DFT results

formula & symmetry & method & result \\
\hline
ErCoSn & Pnma & DFT (r2SCAN) & plasma energy 1.56 eV; RMS Fermi velocity 1.93 ×10⁵ m/s; product of electrical resistivity ρ and carrier mean free path λ 42.9 ×10⁻¹⁶ Ω m²; minimum plasma energy ħω_p 1.48 eV; ω$_p$,max 1.62 eV; figure of merit ρλ along the optimal transport axis 42.3 ×10⁻¹⁶ Ω m² \\
Li4Mg2HgGa & P-4m2 & DFT (r2SCAN) & plasma energy 5.99 eV; RMS Fermi velocity 9.12 ×10⁵ m/s; product of electrical resistivity ρ and carrier mean free path λ 12.8 ×10⁻¹⁶ Ω m²; minimum plasma energy ħω_p 5.51 eV; ω$_p$,max 6.22 eV; figure of merit ρλ along the optimal transport axis 11.8 ×10⁻¹⁶ Ω m² \\
Mn$_2$Pd$_4$GaSn & R$\bar{3}$m & DFT (r2SCAN) & plasma energy 5.78 eV; RMS Fermi velocity 7.54 ×10⁵ m/s; product of electrical resistivity ρ and carrier mean free path λ 11.9 ×10⁻¹⁶ Ω m²; minimum plasma energy ħω_p 5.31 eV; ω$_p$,max 6.01 eV; figure of merit ρλ along the optimal transport axis 11.0 ×10⁻¹⁶ Ω m² \\
Ta3RhBe8 & P3m1 & DFT (r2SCAN) & plasma energy 2.31 eV; RMS Fermi velocity 2.53 ×10⁵ m/s; product of electrical resistivity ρ and carrier mean free path λ 25.6 ×10⁻¹⁶ Ω m²; minimum plasma energy ħω_p 2.13 eV; ω$_p$,max 2.65 eV; figure of merit ρλ along the optimal transport axis 20.6 ×10⁻¹⁶ Ω m² \\
Fe$_3$IrP$_2$ & Pmc2$_1$ & DFT (r2SCAN) & plasma energy 0.81 eV; RMS Fermi velocity 1.24 ×10⁵ m/s; product of electrical resistivity ρ and carrier mean free path λ 99.6 ×10⁻¹⁶ Ω m²; minimum plasma energy ħω_p 0.74 eV; ω$_p$,max 0.92 eV; figure of merit ρλ along the optimal transport axis 84.1 ×10⁻¹⁶ Ω m² \\
YNi$_3$Ga$_2$ & P6/mmm & DFT (r2SCAN) & plasma energy 5.28 eV; RMS Fermi velocity 5.65 ×10⁵ m/s; product of electrical resistivity ρ and carrier mean free path λ 10.8 ×10⁻¹⁶ Ω m²; minimum plasma energy ħω_p 3.62 eV; ω$_p$,max 7.57 eV; figure of merit ρλ along the optimal transport axis 6.00 ×10⁻¹⁶ Ω m² \\
Hf2Ni9Te & P4/mmm & DFT (r2SCAN) & plasma energy 2.18 eV; RMS Fermi velocity 2.61 ×10⁵ m/s; product of electrical resistivity ρ and carrier mean free path λ 30.1 ×10⁻¹⁶ Ω m²; minimum plasma energy ħω_p 0.64 eV; ω$_p$,max 2.63 eV; figure of merit ρλ along the optimal transport axis 20.9 ×10⁻¹⁶ Ω m² \\
Sc$_5$Tl$_6$ & Immm & DFT (r2SCAN) & plasma energy 2.76 eV; RMS Fermi velocity 3.79 ×10⁵ m/s; product of electrical resistivity ρ and carrier mean free path λ 29.2 ×10⁻¹⁶ Ω m²; minimum plasma energy ħω_p 2.57 eV; ω$_p$,max 3.07 eV; figure of merit ρλ along the optimal transport axis 24.3 ×10⁻¹⁶ Ω m² \\
Ca$_5$LaPd$_6$ & Cmmm & DFT (r2SCAN) & plasma energy 3.70 eV; RMS Fermi velocity 7.02 ×10⁵ m/s; product of electrical resistivity ρ and carrier mean free path λ 27.2 ×10⁻¹⁶ Ω m²; minimum plasma energy ħω_p 3.61 eV; ω$_p$,max 3.74 eV; figure of merit ρλ along the optimal transport axis 26.8 ×10⁻¹⁶ Ω m² \\
Zr$_6$C$_2$O & Pnnm & DFT (r2SCAN) & plasma energy 2.12 eV; RMS Fermi velocity 2.08 ×10⁵ m/s; product of electrical resistivity ρ and carrier mean free path λ 24.7 ×10⁻¹⁶ Ω m²; minimum plasma energy ħω_p 1.69 eV; ω$_p$,max 2.47 eV; figure of merit ρλ along the optimal transport axis 17.7 ×10⁻¹⁶ Ω m² \\
Ca2YbCu2O4Br2 & I4/mmm & r²SCAN+U+rVV10 & plasma energy 1.52 eV; RMS Fermi velocity 1.28 ×10⁵ m/s; product of electrical resistivity ρ and carrier mean free path λ 70.9 ×10⁻¹⁶ Ω m²; minimum plasma energy ħω_p 0.07 eV; ω$_p$,max 1.86 eV; figure of merit ρλ along the optimal transport axis 47.5 ×10⁻¹⁶ Ω m² \\
Sn$_5$TeSe$_5$ & C2/m & r²SCAN+rVV10 & plasma energy 2.95 eV; RMS Fermi velocity 4.76 ×10⁵ m/s; product of electrical resistivity ρ and carrier mean free path λ 29.8 ×10⁻¹⁶ Ω m²; minimum plasma energy ħω_p 2.27 eV; ω$_p$,max 3.45 eV; figure of merit ρλ along the optimal transport axis 23.5 ×10⁻¹⁶ Ω m² \\
NiAs-type CrSe & - & DFT (r2SCAN) & plasma energy 2.74 eV; RMS Fermi velocity 4.16 ×10⁵ m/s; product of electrical resistivity ρ and carrier mean free path λ 30.6 ×10⁻¹⁶ Ω m²; minimum plasma energy ħω_p 2.19 eV; ω$_p$,max 3.58 eV; figure of merit ρλ along the optimal transport axis 18.5 ×10⁻¹⁶ Ω m² \\
PtInGa & Pnma & DFT (r2SCAN) & plasma energy 7.38 eV; RMS Fermi velocity 10.5 ×10⁵ m/s; product of electrical resistivity ρ and carrier mean free path λ 9.86 ×10⁻¹⁶ Ω m²; minimum plasma energy ħω_p 7.20 eV; ω$_p$,max 7.59 eV; figure of merit ρλ along the optimal transport axis 9.46 ×10⁻¹⁶ Ω m² \\
CrP$_4$ & C2/m & DFT (r2SCAN) & plasma energy 2.79 eV; RMS Fermi velocity 4.43 ×10⁵ m/s; product of electrical resistivity ρ and carrier mean free path λ 30.8 ×10⁻¹⁶ Ω m²; minimum plasma energy ħω_p 1.45 eV; ω$_p$,max 3.52 eV; figure of merit ρλ along the optimal transport axis 20.9 ×10⁻¹⁶ Ω m² \\
LaRh$_2$B$_2$ & I4/mmm & DFT (r2SCAN) & plasma energy 4.16 eV; RMS Fermi velocity 5.84 ×10⁵ m/s; product of electrical resistivity ρ and carrier mean free path λ 17.2 ×10⁻¹⁶ Ω m²; minimum plasma energy ħω_p 3.71 eV; ω$_p$,max 4.94 eV; figure of merit ρλ along the optimal transport axis 11.6 ×10⁻¹⁶ Ω m² \\
Hf$_2$Ta$_3$Ru & P6$_3$/mmc & DFT (r2SCAN) & plasma energy 2.99 eV; RMS Fermi velocity 4.11 ×10⁵ m/s; product of electrical resistivity ρ and carrier mean free path λ 24.1 ×10⁻¹⁶ Ω m²; minimum plasma energy ħω_p 1.96 eV; ω$_p$,max 3.39 eV; figure of merit ρλ along the optimal transport axis 19.4 ×10⁻¹⁶ Ω m² \\
CaAgAl3 & I4mm & DFT (r2SCAN) & plasma energy 5.35 eV; RMS Fermi velocity 7.72 ×10⁵ m/s; product of electrical resistivity ρ and carrier mean free path λ 14.0 ×10⁻¹⁶ Ω m²; minimum plasma energy ħω_p 4.75 eV; ω$_p$,max 5.63 eV; figure of merit ρλ along the optimal transport axis 13.3 ×10⁻¹⁶ Ω m² \\
Ag3Sb4Te8 & C2/m & r²SCAN+rVV10 & plasma energy 2.86 eV; RMS Fermi velocity 4.48 ×10⁵ m/s; product of electrical resistivity ρ and carrier mean free path λ 29.5 ×10⁻¹⁶ Ω m²; minimum plasma energy ħω_p 2.59 eV; ω$_p$,max 3.21 eV; figure of merit ρλ along the optimal transport axis 24.1 ×10⁻¹⁶ Ω m² \\
Hf2Pd9Pt & P4/mmm & DFT (r2SCAN) & plasma energy 3.42 eV; RMS Fermi velocity 3.62 ×10⁵ m/s; product of electrical resistivity ρ and carrier mean free path λ 19.6 ×10⁻¹⁶ Ω m²; minimum plasma energy ħω_p 2.08 eV; ω$_p$,max 3.93 eV; figure of merit ρλ along the optimal transport axis 15.1 ×10⁻¹⁶ Ω m² \\
CaNiIn$_4$ & Pmma & DFT (r2SCAN) & plasma energy 3.94 eV; RMS Fermi velocity 6.25 ×10⁵ m/s; product of electrical resistivity ρ and carrier mean free path λ 21.6 ×10⁻¹⁶ Ω m²; minimum plasma energy ħω_p 3.18 eV; ω$_p$,max 4.35 eV; figure of merit ρλ along the optimal transport axis 18.5 ×10⁻¹⁶ Ω m² \\
SrNi$_4$In & F$\bar{4}$3m & DFT (r2SCAN) & plasma energy 3.12 eV; RMS Fermi velocity 3.39 ×10⁵ m/s; product of electrical resistivity ρ and carrier mean free path λ 17.9 ×10⁻¹⁶ Ω m²; degree of transport spin polarisation -22 % \\
In4Sn & C2/m & DFT (r2SCAN) & plasma energy 9.10 eV; RMS Fermi velocity 13.9 ×10⁵ m/s; product of electrical resistivity ρ and carrier mean free path λ 8.60 ×10⁻¹⁶ Ω m²; minimum plasma energy ħω_p 8.61 eV; ω$_p$,max 9.47 eV; figure of merit ρλ along the optimal transport axis 7.84 ×10⁻¹⁶ Ω m² \\
La$_2$Pd$_3$AgSi$_4$ & P$\bar{4}$m2 & DFT (r2SCAN) & plasma energy 4.78 eV; RMS Fermi velocity 6.59 ×10⁵ m/s; product of electrical resistivity ρ and carrier mean free path λ 14.4 ×10⁻¹⁶ Ω m²; minimum plasma energy ħω_p 3.69 eV; ω$_p$,max 5.23 eV; figure of merit ρλ along the optimal transport axis 12.0 ×10⁻¹⁶ Ω m² \\